DFT results

Cu3 Mg1 Ti2 [P4/mmm], using the MgTi2Pd3 cell parameters / DFT (r2SCAN) / ⟨dNN⟩ 2.733 Å / ⟨d⟩ from the Cu site to its 12 NNs 2.806 Å
Ag1 I4 Li3 [I-42m] / SevenNet-0 (machine-learned potential) / G_Hill 4.34 GPa / E_VRH 11.80 GPa / elastic modulus C11 18.51 GPa / elastic modulus C12 13.85 GPa / elastic modulus C13 11.81 GPa / elastic modulus C33 15.93 GPa
Cd1 Se3 Te1 Zn3 [Cm], -1.5% [001] uniaxial strain / hybrid DFT (HSE06) (remark: without LO-TO splitting) / highest optical phonon frequency at Γ 199 cm^-1
S3 Sn2 Te3 Zr1 [P3m1] / r2SCAN+rVV10 / elastic modulus C33 30.10 GPa / elastic modulus C44 7.96 GPa / VRH Poisson's ratio 0.278
B7NP6 [I-4m2], -2.4% uniaxial strain along [001] / hybrid DFT (HSE06) / average volume per atom 10.5 Å³ per atom
Rb1 Sc1 Se2 [P-3m1] / LDA+SOC / mh* (harmonic average over directions) 0.338 m_e
Mo1 Nb3 W4 [Cm], +1.5% (001) biaxial strain / PET-MAD-S 1.6 (machine-learned potential) / average volume per atom 17.0 Å³ per atom
bixbyite In2O3, -1.5% (111) biaxial strain / DFT-PBEsol (remark: doubtful) / mean high-frequency relative permittivity 4.847 / direction-averaged n(0) 2.201; vs experiment: unstrained In2O3 (Ia-3): electronic permittivity 4.08 (single crystal), refractive index 2.05 (298 K, at photon energy near the band gap)